Calculated properties

## Si(100) 2×1 with both atoms of every dimer bearing one F, etch step (*Si)2SiF2 + H(g) → (*Si)SiHF2 + *Si• (H• breaking the Si-Si back bond; once the site has reacted with 1 F2), surface unit cell of 1.18 nm²
r2SCAN+rVV10 results
remark: not checked against measurements
reaction energy ΔE_r from the isolated reactants to the product: -1.29 eV